DFT results

ordered Ge1.5Si1.5N4 (space group C2) (biaxially strained by +1.6% in the (001) plane) was studied in SevenNet-0 (machine-learned potential), where its energy relative to the unstrained cell equals 7.459 meV/atom and its mean in-plane stress, positive in tension equals 6.879 GPa.
Within HSE06@PBE, ordered ZnS0.5Se0.5 (space group Cm) (biaxially strained by -0.5% in the (100) plane) is found to have a computed smallest direct gap of 2.779 eV.
Within TPSS, NbMo (space group R-3m) is found to have a computed band gap of 0.00 eV.
Within PBE, fcc Pd is found to have a lattice constant a of 3.945 Å, a density of 11.51 g/cm³ and a mean distance to the nearest neighbour of 2.789 Å. When Pd (Fm-3m) is measured, a = 3.89 Å (fcc) and the density is 12 g/cm³ (at STP).
ordered In0.75Ga0.25Te0.25Se0.75 (space group P3m1) ([0001] axis strained uniaxially by +2%) was studied in HSE06@PBE, where its computed smallest direct gap equals 1.071 eV.
rhombohedral GeTe (P = 2 GPa) was studied in r2SCAN, where its computed smallest direct gap equals 0.589 eV.
MgLu2O4 (space group I4/mmm) (fixed MgSc2O4 cell) was studied in PBEsol, where its mean distance to the nearest neighbour equals 1.931 Å and its mean distance from the Lu site to its first shell of neighbours equals 2.005 Å.
Within PBE, TaMoCo6 (space group P4/mmm) (remark: doubtful) is found to have a net magnetic moment of 0.15 μB per atom.